First-principles data

[r²SCAN+rVV10] β-Si3N4(0001) with 6.0 OH and 6.0 NH per nm², carrying the product of O-H* + Mo(PhEt)2 → O-Mo(PhEt)(PhEt·H)*, reaction Mo(PhEt)(PhEt·H)* + H2 → MoH(PhEt)* + PhEt·H2, 1.50 nm² cell (remark: the reference surface relaxed to a lower form; the slab has a lower form; the surface rearranged as it relaxed): dTS(H–C) of the bond formed in the reaction = 1.53 Å, dTS(Mo–H) of the bond formed in the reaction = 1.68 Å, transition-state distance of the cleaved H-H bond = 1.93 Å, Mo–C separation at the saddle point for the bond that breaks = 2.26 Å, lower bound for the imaginary normal-mode frequency of the first-order saddle point = 626 cm-1, zero-point energy correction to the transition-state energy relative to the separated reactants = 0.07 eV
[rev-vdW-DF2//r²SCAN+rVV10] clean ruthenium (0001) surface, tricarbonyl(trimethylenemethane)ruthenium adsorbed on a full inhibitor layer of FC6H4NH2 (bound by FC6H4NH2 → C6H5NF* + ½ H2; 2.5 per nm²), 1.57 nm² cell (remark: not checked against measurements): molecular adsorption energy, E(surface + molecule) − E(surface) − E(molecule) = -0.56 eV